DFT results

Formula & Space group & System & Functional & Remark & Result \\
\hline
Sn-substituted rutile TiO$_2$ (1 Sn_Ti per 8-f.u. cell) & - & coherent (101) epitaxy on IrO$_2$, no misfit relaxation, film symmetry P-1 & r²SCAN+rVV10 & not checked against measurements; for one orientation of the dopants & strain energy E$_{strain}$ relative to the zero-stress cell 18.9 meV per formula unit; mean of the two in-plane principal stresses (tension taken as positive) -5.5 GPa; in-plane strain ε$_a$ imposed through the basal lattice constant (tensile > 0) -2.95 %; in-plane lattice-mismatch strain via c (negative if compressive) 5.97 % \\
diamond cubic Si & Fd-3m & Ga on Si's site next to Pt on Si's site, net spin 1 μB at charge 0 and 0 μB at charge -1 & HSE & the spin is unsure; from an extrapolated curve; such barriers missed their lab check, and real ones can be far lower & E$_b$,n (classical, CC diagram, q = 0 before capture) 0.07 eV \\
ZnO & - & defect pair of a Na-for-Zn substitution and an Al-for-Zn substitution, charge 0, atom: Al with 4 O at 1.75 to 1.80 Å, part of the defect & r²SCAN & - & ground-state Bader charge of Al 2.47 e \\
aqueous conversion of [Ga(C6H6O7)(H2O)4]⁺ (octahedral, singlet, ligand bound by 1 alcohol O and 1 carboxyl O, protonated at carboxyl O ×2) to [Ga(C6H6O7)(H2O)3]⁺ (octahedral, singlet, ligand bound by 1 alcohol OH and 2 carboxyl O, protonated at carboxyl O and coordinated alcohol O) & - & balanced by liquid water; ligand, in any protonation state: citrate & ωB97M-V/SMD//B3LYP-D4 with 12 explicit outer waters and a learned potential's vibrations & not checked against measurements; unsure by about 10 kJ/mol & standard-state Gibbs free energy change (25 °C) 3.0 kJ mol⁻¹ \\
Ru(CH2CHCHCH2)(PhEt) adsorbed on Ru(0001) precovered with 3.8 NH per nm² & - & 1.59 nm² cell, PhEt: ethylbenzene & RPBE//rev-vdW-DF2 & the same calculation in rev-vdW-DF2 missed its lab check on clean surfaces & surface binding energy of the adsorbate, E$_b$ (negative if bound) 1.04 eV; change in adsorbate binding energy from the clean surface (positive = weakened, negative = strengthened) 1.44 eV \\
pair of neutral Al and Fe atoms in vacuum & - & lowest state found, classical two-body scattering using the repulsive portion of V(R), COM collision energy & scalar-relativistic MP2 & not checked against measurements; less sure, as one determinant describes the pair poorly; far from CCSD(T), as second order isn't enough & momentum-transfer cross section at 100 eV 2.85 Å²; momentum-transfer cross section at 300 eV 1.70 Å²; momentum-transfer cross section at 1000 eV 0.798 Å²; momentum-transfer cross section at 3000 eV 0.364 Å² \\
amorphous ternary oxide containing indium and zinc in a mole ratio of 1 to 1 & - & O atom (bonded to 1 In and 3 Zn; 3.13 Å from the defect) at an O vacancy (charge 0; the missing O was bonded to 1 In and 3 Zn; nearest metals In at 1.7 Å, Zn at 1.7 Å, Zn at 1.7 Å, Zn at 2.6 Å and Zn at 3.3 Å) & r²SCAN & such values missed their lab check; a learned potential made the glass & ¹⁷O quadrupolar coupling constant C_Q -1.43 MHz; EFG asymmetry parameter η 0.47 \\
dissociative (e,2e) reaction of gas-phase BHFCl leading to neutral BHF and the Cl⁺ ion & - & - & ωB97M-V//ωB97X-D3(BJ) & not checked against measurements & thermodynamic energy threshold E$_{thr}$ at 0 K 18.37 eV \\
C & Fd-3m & interstitial H, charge -1, no free-carrier scattering, 1e20 defects/cm³ & HSE06 (partly with r²SCAN force constants) + T-matrix and Boltzmann transport & the same calculation in r2SCAN missed its lab check on dopants that give free carriers; from a small supercell, whose images affect the defect strongly & average phonon-defect scattering rate at 4 THz due to force-constant changes only 0.15 ns⁻¹; average phonon-defect scattering rate at 6 THz due to force-constant changes only 0.82 ns⁻¹; average phonon-defect scattering rate at 8 THz due to force-constant changes only 3.0 ns⁻¹; average phonon-defect scattering rate at 12 THz due to force-constant changes only 24 ns⁻¹; average phonon-defect scattering rate at 16 THz due to force-constant changes only 90 ns⁻¹; average phonon-defect scattering rate at 24 THz due to force-constant changes only 57 ns⁻¹ \\
hydroxylated m-HfO$_2$(-111) with 2.3 terminal OH, 2.3 bridging OH and 2.3 H$_2$O per nm² & - & C atom (in CHO2; bonded to H and 2 O) of reacted HCOOH (split into CHO2 (on Hf) and H (on O)), at a coverage of 0.76/nm² & r²SCAN ΔSCF on r²SCAN+rVV10 geometries & not checked against measurements; other products may be lower & initial-state part of the C 1s shift (relative to C bonded to H and 2 O in gaseous HCOOH) -0.20 eV \\
gaseous ReS2⁺ & - & triplet, cation of: rhenium disulfide & ωB97X-D3(BJ) & a ground state's spin is unsure & zero point energy (ZPE) 0.089 eV \\
fluorine interstitial (F_i) in a-In-Ga-Zn-O with In:Ga:Zn = 2:1:2 & - & at a site where it rests at charge -1 as a fluoride ion, with F bonded to Ga at 2.09 Å, Zn at 2.10 Å, In at 2.35 Å, Fermi level at the conduction band minimum, against ½F2 & DD-PBE0 & a learned potential made the glass; not checked against measurements; one site in one model & formation energy at charge -1 -3.08 eV \\
gaseous WCp(CO)(NO) & - & name: carbonyl(cyclopentadienyl)(nitrosyl)tungsten & r²SCAN-D4//ωB97X-D3(BJ) & not checked against measurements; a ground state's spin is unsure & electron affinity at the fixed neutral geometry 1.41 eV; electron affinity E(optimized neutral) − E(optimized anion) 1.62 eV \\
gaseous IrOF & - & name: fluorooxoiridium & binary-encounter-Bethe (BEB) theory on Hartree-Fock orbitals with an ωB97M-V threshold & not checked against measurements; Hartree-Fock's electronic state may differ from DFT's & electron-impact ionization rate constant (Maxwellian EEDF, T$_e$ = 2 eV) 8.7e-17 m³/s; electron-impact ionization rate constant (Maxwellian EEDF, T$_e$ = 3 eV) 8.2e-16 m³/s; electron-impact ionization rate constant (Maxwellian EEDF, T$_e$ = 5 eV) 6.2e-15 m³/s; electron-impact ionization rate constant (Maxwellian EEDF, T$_e$ = 10 eV) 3.7e-14 m³/s \\
intermediate in the aqueous cleavage of the Hf-N bond of Hf(OH)3-NH2 (a cluster model of the oxidised surface of a nitride of Hf) by F⁻ & - & 3 further explicit waters, etchant at 1 mol/L, a path on which the metal first binds the new group; at this point: with the bond whole and a new group other than water on the metal & B3LYP-D4/C-PCM & - & Hf–N distance to the leaving group 2.418 Å; interatomic distance between Hf and F in the new bond 2.037 Å; angle between the newly formed bond and the leaving-group bond 80 deg \\
gaseous RhOI & - & name: iodooxorhodium & B2GP-PLYP-D3(BJ)//ωB97X-D3(BJ) & the singlet is spin-contaminated, so the true gap is probably about twice this & ΔE$_{elec}$(singlet − triplet) 0.49 eV \\